Crystal  Space group  Theory  Volume [Å^3/atom]
tetragonal HfSnO4  No. 119  vdW-DF3-opt1  14.0